First-principles data

Compound; Symmetry; Theory; Computed band-gap energy [eV]
RbRuS2; #15; HSE06 hybrid DFT; 0.97
Rb2K2ZnSb2; #166; r2SCAN+rVV10; 1.26